{"formula": "CmSb3S6", "sg": "P21/m", "xc": "r²SCAN+rVV10", "M_tot [μB per formula unit]": 0.00}
{"formula": "C9H5N", "sg": "#2", "xc": "r²SCAN+rVV10 shifted to the HSE06 gap", "static refractive index n(0)": 1.99, "electronic contribution to the dielectric constant": 3.96, "refractive index at 589 nm": 2.11, "birefringence in the long-wavelength limit": 1.048, "birefringence (λ = 589 nm)": 1.255, "direct absorption onset at α = 1 μm⁻¹ [eV]": 3.95}
{"formula": "LaCuSnSe3", "sg": "#11", "case": "Mössbauer hyperfine parameters of 119Sn", "xc": "r²SCAN+rVV10", "isomeric shift of Sn referred to CaSnO3 or SnO2 [mm/s]": 3.86, "quadrupole splitting (QS) at the Sn site [mm/s]": 0.70, "electric field gradient Vzz at Sn [×10²¹ V/m²]": -8.47, "tin electric field gradient (EFG) asymmetry parameter": 0.01}
{"formula": "AgZnF3", "sg": "#167", "xc": "r2SCAN", "electron effective mass mn* (density of states) [m_0]": 0.43, "CB effective density of states at 300 K [cm^-3]": 7.1e+18, "energy difference between the first and second conduction bands [eV]": 3.99, "hole effective mass [m_0]": 8.6, "density-of-states mass md* for holes [m_0]": 30, "effective density of states in the valence band at 300 K [cm^-3]": 4.2e+21}
{"formula": "Ca2FeVO6", "sg": "#14", "xc": "r²SCAN+U shifted to the HSE06 gap", "static refractive index n(0)": 2.48, "electronic contribution to the dielectric constant": 6.14, "refractive index at 589 nm": 2.73, "birefringence in the long-wavelength limit": 0.022, "birefringence (λ = 589 nm)": 0.043, "direct absorption onset at α = 1 μm⁻¹ [eV]": 2.73}
{"formula": "PtAgAu2", "sg": "P4/mmm", "xc": "r2SCAN", "plasma frequency [eV]": 7.12, "rms band velocity at the Fermi level [×10⁵ m/s]": 9.13, "figure of merit ρ0λ [×10⁻¹⁶ Ω m²]": 9.30, "minimum plasma energy ħω_p [eV]": 6.54, "ωp,max [eV]": 7.39, "figure of merit ρλ along the optimal transport axis [×10⁻¹⁶ Ω m²]": 8.28}
{"formula": "In2SeS2", "sg": "#109", "xc": "r²SCAN+SOC", "VB spin splitting [meV]": 0.00, "spin-splitting energy ΔE (CB) [meV]": 2, "conduction band spin splitting parameter αc [eV Å]": 0.14}
{"formula": "Rb2ScPaSe4", "sg": "#10", "xc": "HSE06", "computed Eg [eV]": 0.0}